compound, symmetry, system, theory, density of electronic states g(E) within roughly 0.2 eV on either side of the Fermi level [states/eV per atom]
Ta₂NbC₂Si, No. 107, with the lattice vectors of Ta₂VC₂Si, optB86b-vdW, 0.246